[r2SCAN+rVV10//rev-vdW-DF2] surface dissociation step CH2C(CH2)NH* + * → CH2C(CH2)N* + H* on Hf/N-terminated HfN(100) (remark: not checked against measurements): reaction energy (each species adsorbed separately) = -0.06 eV